Computed values

Fe_Ga near the interface of the SiO2-capped polar faces of GaN, 3.2 Å into the GaN from interface 1, the Ga face, (0001), of GaN against SiO2 | HSE06 (remark: one site in one model; shallow levels aren't counted) | stable charge with the Fermi level at the VBM of GaN: 0.00 e | stable charge with the Fermi level at the CBM of GaN: -1 e
O_N at an interfacial N dangling bond with three Ga back-bonds in Si3N4 on the polar faces of GaN, 1.1 Å into the GaN from interface 2, the N face, (000-1), of GaN against Si3N4 | TASK (remark: one site in one model; shallow levels aren't counted; the carrier is trapped on other atoms nearby) | stable charge with the Fermi level at the VBM of GaN: 1 e | stable charge with the Fermi level at the CBM of GaN: 0.00 e